Formula  Space group  System  Theory  Closest hydrogen–sulfur distance, charge state +1 [Å]
ordered ZnSe0.25S0.75  P-43m  H_i, an ordered alloy  DFT (r2SCAN)  1.35